TiN(111) with θ(O) = 1 at the next N sites and θ(H) = 1/3 on top of the O, reaction Ru(cymene)(chd) → Ru(cymene)* + chd (with further changes of bonds; Ru(cymene)(chd) = (1,3-cyclohexadiene)(p-cymene)ruthenium), 0.93 nm² cell by optB88-vdW//r2SCAN+rVV10 (remark: r2SCAN+rVV10 missed its lab check on barriers; crowded by its periodic images; other bonds change too) => energy barrier with respect to the adsorbed state 1.82 eV, apparent barrier (transition state vs. separated reactants) 0.29 eV
OH-terminated amorphous HfO2 (6.7 groups/nm²) bearing Ru(dmbd)(CO)2* formed from Ru(dmbd)(CO)3 by CO elimination, reaction Ru(dmbd)(CO)2* + H2 → Ru(dmbd)(CO)(H2)* + CO, 1.19 nm² cell by optB88-vdW//r2SCAN+rVV10 (remark: not checked against measurements; one patch of a glass that a learned potential made; the ligand could probably leave far faster unaided; the precursor's own reaction is doubtful) => energy barrier with respect to the adsorbed state 1.77 eV, apparent barrier (transition state vs. separated reactants) 1.64 eV